When the (3 1 2) Co4 Ni1 surface in No. 87 is calculated with r2SCAN meta-GGA, the work function is 4.44 eV. We ran r2SCAN meta-GGA on Cu1 Si3 in No. 51 and found that its density is 3.49 g/cm³, its energy above competing phases is 44 meV/atom, its cohesive energy is 4.46 eV/atom and its states at Fermi level is 0.10 per eV per atom.